Calculated properties

According to r2SCAN on HSE06 geometries, a H–Nb defect pair (H<sub>i</sub>–Nb<sub>Hf</sub>) in monoclinic HfO<sub>2</sub> (charge -1, spin 1/2, about C1 symmetry, nucleus: O with 3 Hf at 2.14 to 2.19 Å, 1 Nb at 2.25 Å and 1 H at 2.26 Å, 2.25 Å from the atom with the most spin) has a quadrupolar coupling constant χ of oxygen-17 of 0.90 MHz and a Voronoi spin population of the atom of 0.017 electrons.
At the r2SCAN on HSE06 geometries level, Ru incorporated on the Al sublattice (Ru<sub>Al</sub>) in α-Al<sub>2</sub>O<sub>3</sub> in R-3c (charge -2, spin 1/2, about C1 symmetry, nucleus: O with 4 Al at 1.84 to 2.02 Å, 4.77 Å from the atom with the most spin) (remark: this charge is never the stable one) shows a quadrupolar coupling constant χ of oxygen-17 of 3.38 MHz and a Voronoi spin population of the atom of 0.005 electrons.
According to r2SCAN on HSE06 geometries, a Ga–C defect pair (Ga<sub>Zr</sub>–C<sub>O</sub>) in monoclinic ZrO<sub>2</sub> in P2<sub>1</sub>/c (charge 0, spin 1/2, on the O site with 3 Zr at a mean 2.09 Å, about C1 symmetry, nucleus: O with 3 Zr at 2.03 to 2.18 Å, 2.98 Å from the atom with the most spin) (remark: this charge is never the stable one) has a quadrupolar coupling constant χ of oxygen-17 of 0.53 MHz and a Voronoi spin population of the atom of 0.020 electrons.